First-principles data

Calculations on the (11-20) surface plane of trigonal Ba6Pd2Zn (No. 162) (slab thickness = 3.9 Å) with HSE06 (remark: doubtful: it includes the strain energy of another functional's geometry) yield a γ_surf of 0.4 J m-2.
With GW (G₀W₀@r2SCAN), we obtain for cubic PdSnS (No. 198) a calculated energy gap of 0.5 eV.
With PBEsol, we obtain for cubic TiRuFeAl (No. 216) a calculated energy gap of 0.0 eV.
Calculations on the (010) surface plane of monoclinic MnFeS3 (No. 11) (slab thickness = 11.3 Å) with MACE-MPA-0 (machine-learned potential) yield a γ_surf of 0.5 J m-2.
With LDA, we obtain for Ga2S5 (C2/m) a volume per atom of 20 Å3/atom.
With r2SCAN, we obtain for orthorhombic Ba3SrIr8Cu2Sb6 (No. 42) a volume per atom of 22 Å3/atom.
Calculations on PbBiO2F (P21/m) with HISS yield a calculated min. direct gap of 3.957 eV.
With rVV10, we obtain for the (10-10) surface plane of hexagonal Ca3IrAl3Si2 (No. 189) (slab thickness = 5.9 Å) a DOS within ~0.2 eV of EF of 1.216 states/eV per atom.
Calculations on a Mg-on-Hf substitution in tetragonal Hf2Ge (No. 140) (1 in every 16 substituted) with HSE12s yield a DOS within ~0.4 eV of EF of 0.420 states/eV per atom.
With LAK, we obtain for orthorhombic Ga2GeO5 (No. 58) (remark: doubtful: it includes the strain energy of another functional's geometry) an E_f of -2.1 eV/atom.
Calculations on the (110) surface plane of tetragonal Ir3CuAl4 (No. 123) (slab thickness = 6.3 Å) with PBEsol yield a γ_surf of 2.0 J m-2.
Calculations on neutral antisite Mg on the Ti sublattice in inverse spinel magnesium orthotitanate (No. 74) (28-atom supercell) with r2SCAN yield a cell spin magnetic moment of 2 μB and a maximum local spin moment of 0.303 μB.
With r2SCAN, we obtain for neutral antisite Ga on the Al sublattice in orthorhombic Ga3AlP2Sb2 (No. 25) (32-atom supercell) an average displacement of first-nearest-neighbor atoms away from the defect site of -0.002 angstrom and a maximum host-atom displacement of 0.011 angstrom.
Calculations on a (110)-cut slab of Sc2CoGa (ca. 9 Å thick) with HSE06 (remark: not the ground state; doubtful) yield an E_vac − EF of 3.7 eV.
Calculations on tetragonal MnFe4Ni5 (No. 83) with r2SCAN yield a lattice parameter along the a axis of 5.730 angstrom, a lattice parameter c of 3.475 angstrom, a crystal density of 8.322 g/cm³, a mean nearest-neighbor separation of 2.470 angstrom and a minimum nearest-neighbour distance of 2.460 angstrom.
Calculations on monoclinic Pt2CuAgBi4 (No. 10) with PBEsol yield a volume per atom of 23 Å3/atom.